First-principles data

Formula, Space group, Functional, Remark, Top optical phonon [cm⁻¹]
orthorhombic MnGeN2 (manganese germanium nitride), Pna21, DFT-r2SCAN, without LO-TO splitting, 770